First-principles data

Crystal	Case	Method	Remark	Result
phosphosilicate glass (PSG) with P:Si = 1:8 (Si32P4O74 model)	reaction P-O + NH3 → P-NH2 + H-O of one molecule with one P-O bond, at one 1.58 Å bond picked for a low product, with the attacked P bonded to 4 O, and the leaving O to 1 P and 1 Si at an angle of 147° to the bond, in the product	r²SCAN+rVV10	the glass is a bond-switching model	partial charge of the attacked phosphorus from Bader analysis 3.71 e; net Bader charge on the departing O -1.48 e; Bader effective charge of the N atom originating from the molecule -1.59 e; q_Bader(transferred H) 0.66 e
borophosphosilicate glass (BPSG) with 3 B and 2 P atoms per 14 Si atoms (Si28B6P4O75 cell)	reaction P=O + NH3 → P(NH2)-OH of one molecule with one P=O bond, at one 1.45 Å bond picked as typical, with the attacked P bonded to O at 1.45, O at 1.56, O at 1.56 and O at 1.58 Å, and the double bond's O to 1 P, in the product	r²SCAN+rVV10	the glass is a bond-switching model	partial charge of the attacked phosphorus from Bader analysis 3.74 e; AIM charge on the O of the double bond -1.45 e; Bader effective charge of the N atom originating from the molecule -1.47 e; q_Bader(transferred H) 0.70 e